LiCaN in P42/mmc, neutral N vacancy, 24-atom cell by r²SCAN => largest local spin magnetic moment μ_spin 0.026 μ_B